DFT results

At the r²SCAN+rVV10 level, triclinic silver zinc tin sulfide Ag2ZnSnS3 (No. 1) shows a magnetic moment of 0.00 μB/atom. According to r²SCAN+rVV10, orthorhombic FO4Sn2V (No. 61) (remark: the magnetic order is undecided) has a magnetic moment of 0.00 μB/atom.